Task: estimate the r2SCAN meta-GGA result for Pb7 S5 Se2 in No. 12 ((001) in-plane biaxial strain of +3%, no out-of-plane cell relaxation).
Answer: energy relative to the unstrained cell 18.50 meV/atom and mean in-plane stress, positive in tension 3.366 GPa